First-principles data

Formula; Space group; Case; Method; Largest principal static electronic refractive index n(0); WDD single-effective-oscillator energy E_o [eV]
orthorhombic CuN3Si2; Cmc21, orthorhombic; -; r²SCAN+rVV10 with the gap of HSE06, with independent particles; 2.17; 9.3
ThHfSnO6; Pna21; gap: HSE06; r²SCAN with the gap of HSE06, with independent particles; 2.01; 10.2
trigonal AlS3Si; P-31m, trigonal; -; r²SCAN+rVV10 with the gap of HSE06, with independent particles; 2.55; 6.5
BeSi3B21As3; P1; -; r²SCAN+rVV10 with the gap of HSE06, with independent particles; 2.89; 6.2
rhombohedral CdSSeSr; R3m, rhombohedral; -; r²SCAN with the gap of HSE06, with independent particles; 2.45; 6.1
tetragonal BeLaO6SiY; P4/nmm, tetragonal; -; r²SCAN with the gap of HSE06, with independent particles; 2.04; 10.7